{"formula": "Ba2NiF6", "sg": "I4/mmm", "xc": "hybrid DFT (HSE06)", "computed band gap [eV]": 6.22}